When HfZrBiP (P6_3mc) is calculated with r²SCAN, the wavelength (dip in reflectance) is 460 nm and the reflectance (dip in reflectance) is 44 %.
We ran r²SCAN on SrScPt2Zn2 (P-3m1) and found that its wavelength (dip in reflectance) is 460 nm and its reflectance (dip in reflectance) is 44 %.
When Ru2HfAl (Fm-3m) is calculated with r²SCAN, the wavelength (dip in reflectance) is 440 nm and the reflectance (dip in reflectance) is 32 %.
When EuPd2P2 (I4/mmm) is calculated with r²SCAN, the wavelength (dip in reflectance) is 700 nm and the reflectance (dip in reflectance) is 42 %.
When LaPt4In6 (I-42m) is calculated with r²SCAN, the wavelength (dip in reflectance) is 740 nm and the reflectance (dip in reflectance) is 47 %.
When Hf6Al2N (Fm-3m) is calculated with r²SCAN, the wavelength (dip in reflectance) is 500 nm and the reflectance (dip in reflectance) is 44 %.
When Y6SnAs2S3 (C2/m) is calculated with r²SCAN, the wavelength (dip in reflectance) is 550 nm and the reflectance (dip in reflectance) is 28 %.
When BaPd3Sn2 (P6mm) is calculated with r²SCAN, the wavelength (dip in reflectance) is 720 nm and the reflectance (dip in reflectance) is 45 %.
We ran r²SCAN on TaRe3Be8 (P3m1) and found that its wavelength (dip in reflectance) is 500 nm and its reflectance (dip in reflectance) is 50 %.
When Ir2GaAl3 (Pmc21) is calculated with r²SCAN, the wavelength (dip in reflectance) is 470 nm and the reflectance (dip in reflectance) is 41 %.
When La4NiAl12 (Im-3m) is calculated with r²SCAN, the wavelength (dip in reflectance) is 530 nm and the reflectance (dip in reflectance) is 59 %.
When Ti3CrCo2 (Cmmm) is calculated with r²SCAN, the wavelength (dip in reflectance) is 560 nm and the reflectance (dip in reflectance) is 52 %.
We ran r²SCAN on LaCu4Au (F-43m) and found that its wavelength (dip in reflectance) is 450 nm and its reflectance (dip in reflectance) is 52 %.
When SrMg2Ag (Cmcm) is calculated with r²SCAN, the wavelength (dip in reflectance) is 640 nm and the reflectance (dip in reflectance) is 57 %.
When CaY2Cu3 (P4/mmm) is calculated with r²SCAN, the wavelength (dip in reflectance) is 440 nm and the reflectance (dip in reflectance) is 31 %.
When SrPd2Ga3 (P6/mmm) is calculated with r²SCAN, the wavelength (dip in reflectance) is 480 nm and the reflectance (dip in reflectance) is 44 %.
We ran r²SCAN on Sc2Zr2SbAs (I4mm) and found that its wavelength (dip in reflectance) is 440 nm and its reflectance (dip in reflectance) is 37 %.
We ran r²SCAN on Sr2Pt2Cd (Immm) and found that its wavelength (dip in reflectance) is 600 nm and its reflectance (dip in reflectance) is 40 %.
When Hf3Zr3NiBi2 (P-62m) is calculated with r²SCAN, the wavelength (dip in reflectance) is 420 nm and the reflectance (dip in reflectance) is 42 %.
When Sr2PdAuN (P4/mmm) is calculated with r²SCAN, the wavelength (dip in reflectance) is 510 nm and the reflectance (dip in reflectance) is 34 %.
We ran r²SCAN+rVV10 on ordered Sr1.5Ca0.5Sb (Immm) and found that its wavelength (dip in reflectance) is 670 nm and its reflectance (dip in reflectance) is 26 %.
We ran r²SCAN on Mg2Rh (P-62m) and found that its wavelength (dip in reflectance) is 390 nm and its reflectance (dip in reflectance) is 52 %.
We ran r²SCAN on Ba2Zn3In4Ge (P-4m2) and found that its wavelength (dip in reflectance) is 480 nm and its reflectance (dip in reflectance) is 55 %.
When Cu2GaSe3 (Imm2) is calculated with r²SCAN, the wavelength (dip in reflectance) is 720 nm and the reflectance (dip in reflectance) is 7 %.
We ran r²SCAN+rVV10 on Ba4TeI4 (C2/m) and found that its wavelength (dip in reflectance) is 610 nm and its reflectance (dip in reflectance) is 2 %.
We ran r²SCAN on Sc5TaIr6 (Immm) and found that its wavelength (dip in reflectance) is 430 nm and its reflectance (dip in reflectance) is 41 %.
When Mg2Au2Zn (P4/mbm) is calculated with r²SCAN, the wavelength (dip in reflectance) is 460 nm and the reflectance (dip in reflectance) is 77 %.
We ran r²SCAN on W3RuIr2 (P4/mmm) and found that its wavelength (dip in reflectance) is 610 nm and its reflectance (dip in reflectance) is 56 %.
We ran r²SCAN on La2Rh4ZnSi3 (P-4m2) and found that its wavelength (dip in reflectance) is 470 nm and its reflectance (dip in reflectance) is 44 %.
We ran r²SCAN on Sc8C4N (R-3m) and found that its wavelength (dip in reflectance) is 690 nm and its reflectance (dip in reflectance) is 38 %.
When Ca2GaSi2 (C2/m) is calculated with r²SCAN, the wavelength (dip in reflectance) is 660 nm and the reflectance (dip in reflectance) is 36 %.
When Ba3In4Al2 (C2/m) is calculated with r²SCAN, the wavelength (dip in reflectance) is 620 nm and the reflectance (dip in reflectance) is 27 %.